SiGeN2O (P21), (100)-oriented surface, 9.5 Å thick film by DFT (LDA) => E_vac − E_VBM 7.00 eV
Zn3SeTe2 (I-4m2) by DFT-PBEsol => a-axis length 4.195 Å, lattice constant c 17.71 Å